DFT results

Calculations on GeSb4Se7 (P-3m1) (pressurized to 2 GPa) with r²SCAN+rVV10 yield a computed Eg of 0.00 eV.

With SCAN, we obtain for Mg2P2O7 (magnesium diphosphate) (P21/c) (remark: doubtful: it includes the strain energy of another functional's geometry) a ΔHf of -2.87 eV atom⁻¹.

With DFT (r2SCAN), we obtain for Ru3Al2Si (Cmmm) a V/N of 12.9 Å3/atom.

Calculations on CaZnSSe (P63mc) with hybrid DFT (HSE06) yield a computed Eg of 2.59 eV.

With DFT (r2SCAN), we obtain for Ag2Sb2SeS5 (Cm) (pressurized to 3 GPa) a largest Ag–ligand distance in the first coordination shell of 2.742 angstrom and a volumetric change of -7.198 %.

With PBEsol+DMFT, we obtain for FeIr3Ga2 (P4/mmm) (+1% biaxial strain in the (110) plane) a long-time d-shell moment in the paramagnet (maximum over sites) of 2.872 Bohr magnetons and a maximum short-time (τ = 0) d-shell moment of 3.022 Bohr magnetons.

With PET-OMat-S (machine-learned potential), we obtain for FeTi2Si2 (P4/mbm) (+1% isotropic strain within the (100) plane) a V/N of 14.1 Å3/atom.

Calculations on Pb3ZnSe2Te2 (R-3m) with M06-SX yield a computed Eg (direct) of 0.980 eV.